Task: estimate the G0W0@ωB97X-D3(BJ)//ωB97X-D3(BJ) result for gaseous ReCl5 (name: rhenium pentachloride) (remark: not checked against measurements).
Answer: negative of the energy of occupied level 1 relative to vacuum, counted from the highest, degenerate levels grouped 9.7 eV, negative of the energy of occupied level 2 relative to vacuum, counted from the highest, degenerate levels grouped 11.0 eV, negative of the energy of occupied level 3 relative to vacuum, counted from the highest, degenerate levels grouped 11.3 eV, negative of the energy of occupied level 4 relative to vacuum, counted from the highest, degenerate levels grouped 11.6 eV, negative of the energy of occupied level 5 relative to vacuum, counted from the highest, degenerate levels grouped 11.7 eV and negative of the energy of occupied level 6 relative to vacuum, counted from the highest, degenerate levels grouped 12.6 eV

Task: estimate the r2SCAN+rVV10 result for the etch step (*N)2SiF2 + PF5(g) → (*N)SiF3 + *N(PF4) (PF5 breaking the Si-N back bond; once the site has reacted with 1 HF; the site also has a dative bond to *NH2) on (0001) surface of β-Si3N4 terminated by NH2 (6.0 nm⁻²) and NH (6.0 nm⁻²) (1.50 nm² surface cell).
Answer: zero-point vibrational energy (ZPVE) correction to the pre-reaction adsorption energy 0.01 eV and ZPE correction to ΔE_rxn (product relative to separated reactants) 0.05 eV

Q: What does r2SCAN ΔSCF on r2SCAN+rVV10 geometries give for an O atom (in ClMoO2; bonded to Mo, and to Ta of the surface; one of 2 alike) of the adsorbed product of the step MoO2Cl2 → MoO2Cl* + Cl* on bare cubic TaN(100), distorted (coverage 0.65 per nm²) (remark: its lab check passed, but had no case like this; the thin slab distorts; the surface is metastable, as it has a lower form; the program warned about the relaxation's electronic state; the slab is probably too thin, so it may be 0.4 eV off; the product may have lower forms)?
A: The O 1s BE (vs. EF, one-point calibration to experiment) is 530.03 eV.

Task: estimate the PW6B95-D3(BJ)//ωB97X-D3(BJ) result for the reaction of Al(CH3)2Cl with HBr to form Al(CH3)2Br and HCl in the gas phase (remark: the same calculation in ωB97M-V missed its lab check on activation energies; the saddle lies below the separated products).
Answer: activation enthalpy ΔH‡ at 298 K for the singlet pathway from isolated reactants -17.6 kJ mol⁻¹

Task: estimate the HSE06 hybrid DFT result for polar orthorhombic (Pca21) ZrO2 with Al on 3.12% of the cation sites and Cl on 1.56% of the anion sites (σ = 0, single SQS configuration, Zr31AlO63Cl) (remark: not checked against measurements).
Answer: bulk modulus K (VRH) 188 GPa and shear modulus G (VRH) 99 GPa

Task: estimate the rev-vdW-DF2 result for RhCl(PF3)2* dissociation into RhCl(PF3)* and PF3* on B-precovered Rh(211) (11.2 B/nm²) (surface cell area 1.78 nm²) (remark: this method missed its lab check on clean surfaces' barriers; the surface itself rearranges).
Answer: transition-state level on the energy profile, with the gas-phase reactant as zero -4.01 eV

Task: estimate the RPBE result for a regular Al-O bond in the near-interface region of Al2O3 on the (001) surface of Ge (0.9 Å into the amorphous Al2O3 from interface 1, the upper (001) face of Ge against Al2O3, total charge 0, reaction: Al-O + HF → Al-F + H-O) (remark: one path at one site in one model; a route with other bond changes is lower; the end is hardly a minimum; not checked against measurements).
Answer: reverse reaction barrier 0.00 eV

Q: What does transition-state theory on r2SCAN+rVV10 give for the etch step Cl2(g) → Cl (held as an anion, near the surface but with no covalent bond to it) + Cl (on the site's neighbour Si), with the surface's Si-Si parted, and Si-H formed (the first reaction of Cl2 near the Si-Si chain bond of (*Si)(*SiH)2SiH) on (110) surface of silicon with every outermost atom terminated by a single hydrogen atom (1.25 nm² surface cell) (remark: this method missed its lab check on barriers; a lower path may exist; another bond may react more easily; the path was followed in a higher electronic state)?
A: The log10 of the forward rate per vacant site (s⁻¹) from the gas at a reactant partial pressure of 1 Torr and 25 °C is -5.9, the log10 of the forward rate per vacant site (s⁻¹) from the gas at a reactant partial pressure of 1 Torr and 250 °C is -1.9, the log10 of the forward rate per vacant site (s⁻¹) from the gas at a reactant partial pressure of 1 Torr and 600 °C is 0.4, the log10 of the rate constant in s⁻¹ for passage from the adsorbed state through the TS at 25 °C is 0.9 and the log10 of the rate constant in s⁻¹ for passage from the adsorbed state through the TS at 250 °C is 6.1.